Computed values

compound	space group	system	method	remark	solute–vacancy binding enthalpy at 0 K (positive when the pair is bound) [eV]
diniobium nitride	P3̄1m, No. 162	K diffusion by exchange with a vacancy, substitutional on the Nb site, paired with V_Nb	PBEsol on r2SCAN geometries	not checked against measurements	1.59
V2N	P-31m	In migration by the vacancy mechanism, on V's site, paired with a vacancy of V	r2SCAN meta-GGA	not checked against measurements; the host rearranges differently round the pair and the lone vacancy	0.83